{"formula": "Ge3Si3N8", "sg": "C2", "xc": "PBE+D3(BJ)", "electron effective mass [m₀]": 0.43}
{"formula": "Ta3Al3N8", "sg": "P-6", "xc": "DFT (LDA)", "remark": "doubtful", "harmonic mean of the directional hole effective masses [m₀]": 1.397}